We ran DFT (r2SCAN) on Nb3Au in #221 and found that its formation energy from the elements is -0.03 eV per atom.
We ran DFT (r2SCAN) on ScMg11 in #189 (no spin) and found that its formation energy from the elements is 0.01 eV per atom.
When orpiment (arsenic trisulfide) is calculated with r2SCAN+rVV10, the formation energy from the elements is -0.17 eV per atom. In experiments on it, the formation enthalpy is -85.8 kJ/mol (α, orpiment, 298.15 K).
We ran DFT (r2SCAN) on ScPt2In2 in #194 and found that its formation energy from the elements is -0.81 eV per atom.
We ran DFT (r2SCAN) on wurtzite-derived BeCN2 and found that its formation energy from the elements is -0.47 eV per atom.
We ran DFT (r2SCAN) on MgCoAl4 in #63 and found that its formation energy from the elements is -0.15 eV per atom.
We ran DFT (PBEsol) on IrOs2O6 in #136 and found that its formation energy from the elements is -0.97 eV per atom.
When GeSiO4 in #65 is calculated with DFT (r2SCAN), the formation energy from the elements is -2.33 eV per atom.
When PbTi3O7 in #5 is calculated with DFT (r2SCAN), the formation energy from the elements is -2.92 eV per atom.
When Tl4MgNb2O8 in #162 is calculated with hybrid DFT (HSE06), the formation energy from the elements is -1.92 eV per atom.
We ran r2SCAN+rVV10 on KIn3S5 in #155 and found that its formation energy from the elements is -0.91 eV per atom.
When Nb2BSe in P63/mmc is calculated with DFT (PBEsol), the formation energy from the elements is -0.81 eV per atom.